DFT (LDA) gives ordered NiGe0.5Si0.5 (space group Pmc21) (under biaxial strain of +3% in the (001) plane, other dimensions fixed) an average nearest-neighbor distance of 2.297 Å, a shortest bond length from Ni to its first coordination sphere of 2.273 Å and a maximum distance from Ni to its first-shell neighbors of 2.832 Å. DFT (PBEsol) predicts that V3Ni (space group Pm-3n) (on the lattice of V3Pt) has an average nearest-neighbor distance of 2.447 Å and an average distance from the Ni site to its 12 nearest neighbors of 2.658 Å. DFT (PBEsol) predicts that wurtzite GaSb (space group P63mc) (-1.5% uniaxial strain along [11-20], other dimensions held) has an average nearest-neighbor distance of 2.625 Å, a shortest bond length from Ga to its first coordination sphere of 2.625 Å and a maximum distance from Ga to its first-shell neighbors of 2.647 Å. DFT (r2SCAN) gives TaGeSi (space group Fdd2) (+1.5% [100] uniaxial strain, lateral dimensions fixed) an average nearest-neighbor distance of 2.574 Å, a shortest bond length from Si to its first coordination sphere of 2.542 Å and a maximum distance from Si to its first-shell neighbors of 3.320 Å. DFT (PBE) gives ordered Ga0.75Al0.25As (space group Pm) (applied [001]–[100] shear of +3%) an average nearest-neighbor distance of 2.484 Å, a shortest bond length from Ga to its first coordination sphere of 2.487 Å and a maximum distance from Ga to its first-shell neighbors of 2.506 Å. DFT (PBE) predicts that ordered Ga0.4Al0.6P0.6As0.4 (space group R3m) (under biaxial strain of +1.5% in the (0001) plane, other dimensions fixed) has an average nearest-neighbor distance of 2.425 Å, a shortest bond length from Ga to its first coordination sphere of 2.402 Å and a maximum distance from Ga to its first-shell neighbors of 2.500 Å. DFT (PBE) predicts that Mg2HfGeO6 (space group R3) (under biaxial strain of +2.25% in the (0001) plane, other dimensions fixed) has an average nearest-neighbor distance of 2.008 Å, a shortest bond length from Hf to its first coordination sphere of 2.066 Å and a maximum distance from Hf to its first-shell neighbors of 2.187 Å. DFT (PBEsol) predicts that Si4Ge3C (space group P-43m) (under biaxial strain of +3% in the (111) plane, other dimensions fixed) has an average nearest-neighbor distance of 2.176 Å, a shortest bond length from Ge to its first coordination sphere of 2.388 Å and a maximum distance from Ge to its first-shell neighbors of 2.422 Å. DFT (PBE) predicts that Sr4Bi3 (space group I-43d) (applied [110]–[001] shear of +1.2%) has an average nearest-neighbor distance of 3.411 Å, a shortest bond length from Bi to its first coordination sphere of 3.410 Å and a maximum distance from Bi to its first-shell neighbors of 3.680 Å. DFT (PBEsol) gives Mo3Cr3Ga2 (space group R32) (on the lattice of Mo3Cr3Si2) an average nearest-neighbor distance of 2.400 Å and an average distance from the Ga site to its 12 nearest neighbors of 2.619 Å. PBE+D3(BJ) predicts that TiSSe (space group P63mc) (cell parameters taken from MoSSe) has an average nearest-neighbor distance of 2.429 Å and an average distance from the Ti site to its 6 nearest neighbors of 2.459 Å. DFT (PBE) predicts that Ag2CuIn3Sn2 (space group Pm) (applied [010]–[100] shear of +0.75%) has an average nearest-neighbor distance of 2.760 Å, a shortest bond length from Ag to its first coordination sphere of 2.815 Å and a maximum distance from Ag to its first-shell neighbors of 3.284 Å. DFT (PBEsol) gives a sheet of WSSe an average nearest-neighbor distance of 2.443 Å, a distance between the outermost atomic planes of 3.244 Å, a unit cell dimension a of 3.206 Å and an average distance from the W site to its 6 nearest neighbors of 2.462 Å. DFT (PBE) predicts that Mg2Sn3O5 (space group R3m) (on the lattice of Mg2Zn3O5) has an average nearest-neighbor distance of 2.112 Å and an average distance from the Sn site to its 4 nearest neighbors of 2.205 Å. DFT (PBE) predicts that In2MnFeO6 (space group P-6m2) (+2.25% shear strain between [0001] and [1-100]) has an average nearest-neighbor distance of 2.016 Å, a shortest bond length from O to its first coordination sphere of 1.921 Å and a maximum distance from O to its first-shell neighbors of 2.214 Å. DFT (PBE) gives a two-dimensional crystal of BiIn2SbTe6 (+2% uniaxial strain along the shortest lattice vector, other dimensions fixed) an average nearest-neighbor distance of 2.988 Å, a distance between the outermost atomic planes of 7.215 Å, a shortest bond length from Sb to its first coordination sphere of 2.945 Å and a maximum distance from Sb to its first-shell neighbors of 3.279 Å.